DFT results

WC predicts that a Hf atom occupying a Ca lattice site (next to 6 Ba and 6 Ca) in Ba2Ca7 (space group P-31m) (with 4.76% hafnium) has a near-Fermi-level density of states (DOS, window half-width ≈ 0.4 eV) of 1.284 states/eV per atom.
vdW-DF2 predicts that a Hf atom occupying a Ca lattice site in Ca2Rh4NiB4 (space group Fmmm) (1 out of 8) has a near-Fermi-level density of states (DOS, window half-width ≈ 0.4 eV) of 0.251 states/eV per atom.
LDA gives a neutral In vacancy (site 2 of 2) in CaIn6Sn (space group P4/mmm) (32-atom cell) a near-Fermi-level density of states (DOS, window half-width ≈ 0.4 eV) of 0.457 states/eV per atom.
HSEsol predicts that a Sn atom occupying an In lattice site (12-fold site) in Ag7Cu2In3 (space group Pm) (1 out of 9) has a near-Fermi-level density of states (DOS, window half-width ≈ 0.4 eV) of 0.235 states/eV per atom.
PBEsol gives a Fe atom occupying an Al lattice site in FeSi-type PdAl (1 out of 16) a near-Fermi-level density of states (DOS, window half-width ≈ 0.4 eV) of 0.332 states/eV per atom, a spin polarization around the Fermi energy of -6.99 %, a net spin magnetization integrated over the cell of 3.808 μ_B and a maximum site-projected spin moment of 3.168 μ_B.
optB88-vdW predicts that Sc4Ge2N (space group I4/mmm) has a near-Fermi-level density of states (DOS, window half-width ≈ 0.4 eV) of 0.666 states/eV per atom.
vdW-DF-C09 predicts that ZnNbF6 (space group R-3) (remark: doubtful: the average over energy may be far from the value at the Fermi level itself, and can even change the other way) has a near-Fermi-level density of states (DOS, window half-width ≈ 0.4 eV) of 0.981 states/eV per atom.
PBEsol predicts that neutral La on the Au site in LaAuAl (space group Imm2) (24-atom supercell) has a near-Fermi-level density of states (DOS, window half-width ≈ 0.4 eV) of 0.717 states/eV per atom.
LDA (VWN) predicts that Ca2PtPd (space group P4/mmm) has a near-Fermi-level density of states (DOS, window half-width ≈ 0.4 eV) of 0.312 states/eV per atom.
SCAN gives Ti8Al4CN3 (space group P-3m1) a near-Fermi-level density of states (DOS, window half-width ≈ 0.4 eV) of 0.414 states/eV per atom.
r²SCAN predicts that a Cd atom occupying a Mg lattice site in MgRh2Al (space group P4/mmm) (1 out of 8) has a near-Fermi-level density of states (DOS, window half-width ≈ 0.4 eV) of 0.295 states/eV per atom.
HISS gives titanium trialuminide (TiAl3) (space group I4/mmm) a near-Fermi-level density of states (DOS, window half-width ≈ 0.4 eV) of 0.275 states/eV per atom.
HSE06 predicts that PdNiCuGa (space group I-4m2) has a near-Fermi-level density of states (DOS, window half-width ≈ 0.4 eV) of 0.223 states/eV per atom.
HISS predicts that Sr2AgGa3 (space group Fmmm) has a near-Fermi-level density of states (DOS, window half-width ≈ 0.4 eV) of 0.447 states/eV per atom.
AM05 predicts that TiNi2Al5 (space group I4/mmm) has a near-Fermi-level density of states (DOS, window half-width ≈ 0.4 eV) of 0.327 states/eV per atom.
SG4 gives ScAu2Zn (space group Fm-3m) a near-Fermi-level density of states (DOS, window half-width ≈ 0.4 eV) of 0.462 states/eV per atom.